OH adsorbed on TiN(111) whose next N layer is made up entirely of O, with one H per three O, attached to O, coverage 1.08 per nm², reacted: split into O (on Ti) and OH2 (with OH from the surface, unbound), 1 O-H bond opened by r2SCAN+rVV10 (remark: not checked against measurements; an idealized termination; other products may be lower) → reactive adsorption energy from the gas (negative if exothermic) -3.80 eV
Br2 adsorbed on Si0.5Ge0.5(100)-(2×1), with one H on each dimer atom, coverage 0.82 per nm², reacted: split into Br (on Ge) and Br (on Si), 1 Br-Br bond opened by RPBE-D3//r2SCAN+rVV10 (remark: not checked against measurements; one random arrangement of the alloy; other products may be lower) → reactive adsorption energy from the gas (negative if exothermic) -2.57 eV
acetylacetone (enol) adsorbed on amorphous SiO2 with 4.1 Si-CH3 per nm², coverage 0.69 per nm², reacted: C6H11O2 (with CH3 from the surface, on Si), 1 O-H bond opened and 1 C-C and 1 O-H bonds formed by rev-vdW-DF2//r2SCAN+rVV10 (remark: not checked against measurements; one small patch, and a learned potential made the glass; other products may be lower) → reactive adsorption energy from the gas (negative if exothermic) -1.24 eV
Ta(NMe2)5 adsorbed on β-Si3N4(0001) with 6.0 OH and 6.0 NH per nm², coverage 0.67 per nm², reacted: TaC10H31N5 (with H from the surface, unbound) by HSE06-D3//r2SCAN+rVV10 (remark: not checked against measurements; the surface is metastable, as it has a lower form; other products may be lower) → reactive adsorption energy from the gas (negative if exothermic) -1.43 eV
Ru(acac)3 on clean Mo(110), coverage 0.65 per nm², reacted: split into RuC10H14O4 (on Mo) and C5H7O2 (on Mo), 2 Ru-O bonds opened by vdW-DF2 (remark: the same calculation in r2SCAN+rVV10 missed its lab check; other products may be lower) → reactive adsorption energy from the gas (negative if exothermic) -4.14 eV
Ge(100)-(2×1) with one H on each dimer atom and adsorbed CF₂, coverage 0.78 per nm², reacted: CHF2 (with H from the surface, on Ge) by r2SCAN+rVV10 (remark: not checked against measurements; other products may be lower) → reactive adsorption energy from the gas (negative if exothermic) -2.70 eV
MeOH adsorbed on bare AlN(10-10), coverage 1.08 per nm², reacted: split into CH3O (on Al) and H (on N), 1 O-H bond opened by rev-vdW-DF2//r2SCAN+rVV10 (remark: not checked against measurements; other products may be lower) → reactive adsorption energy from the gas (negative if exothermic) -2.91 eV
WCl₆ adsorbed on the clean Rh(111) surface, coverage 1.01 per nm², reacted: split into WCl5 (on Rh) and Cl (on Rh), 1 W-Cl bond opened by r2SCAN+rVV10 (remark: this method missed its lab check; other products may be lower) → reactive adsorption energy from the gas (negative if exothermic) -5.53 eV
SiF₂ adsorbed at the bare (0001) face of α-Al₂O₃, coverage 0.73 per nm², reacted: split into Si (on O) and 2 × F (on Al), 2 Si-F bonds opened by rev-vdW-DF2//r2SCAN+rVV10 (remark: not checked against measurements; other products may be lower) → reactive adsorption energy from the gas (negative if exothermic) -3.47 eV
SiH₄ adsorbed on the clean GaN(101̄0) surface, coverage 1.01 per nm², reacted: split into SiH3 (on N) and H (on Ga), 1 Si-H bond opened by rev-vdW-DF2//r2SCAN+rVV10 (remark: not checked against measurements; other products may be lower) → reactive adsorption energy from the gas (negative if exothermic) -2.29 eV
Si(nPr)Cl3 adsorbed on bare W(110), coverage 0.88 per nm², reacted: split into SiC3H7 (on W) and 3 × Cl (on W), 3 Si-Cl bonds opened by vdW-DF2 (remark: the same calculation in r2SCAN+rVV10 missed its lab check; other products may be lower) → reactive adsorption energy from the gas (negative if exothermic) -3.71 eV
SiMe3Cl adsorbed on fluorinated β-Ga2O3(010), with 2.9 terminal F and 8.7 bridging F per nm², coverage 0.73 per nm², reacted: split into SiC3H9 (on F) and Cl (on Ga), 1 Si-Cl bond opened by RPBE-D3//r2SCAN+rVV10 (remark: not checked against measurements; the surface is metastable, as it has a lower form; other products may be lower) → reactive adsorption energy from the gas (negative if exothermic) -1.46 eV
ClF₃ on a clean silicon (100) surface, p(2×2) reconstruction with asymmetric (buckled) dimers, coverage 0.85 per nm², reacted: split into Cl (on Si) and 3 × F (on Si), 3 Cl-F bonds opened by rev-vdW-DF2//r2SCAN+rVV10 (remark: the same calculation in r2SCAN+rVV10 missed its lab check) → reactive adsorption energy from the gas (negative if exothermic) -13.99 eV
HCHO on an a-HfO₂ surface with an OH density of 6.7 nm⁻², coverage 0.84 per nm², reacted: CH3O2 (with OH from the surface, on Hf) by HSE06-D3//r2SCAN+rVV10 (remark: not checked against measurements; one small patch, and a learned potential made the glass; other products may be lower) → reactive adsorption energy from the gas (negative if exothermic) -1.16 eV
Mo(C₆H₆)₂ on the 0.25 ML hcp-O (2×2) precovered Ru(0001) surface, coverage 0.99 per nm², reacted: split into MoC6H6 (on O and Ru) and C6H6 (unbound), 6 Mo-C bonds opened by vdW-DF2 (remark: not checked against measurements; other products may be lower) → reactive adsorption energy from the gas (negative if exothermic) -2.82 eV
MeSO3H adsorbed on hydroxylated anatase TiO2(001), with 4.7 terminal OH per nm², coverage 0.78 per nm², reacted: split into CH3SO3 (on Ti) and H (on O), 1 O-H bond opened by RPBE-D3//r2SCAN+rVV10 (remark: not checked against measurements; the real surface's reconstruction is left out; other products may be lower) → reactive adsorption energy from the gas (negative if exothermic) -1.00 eV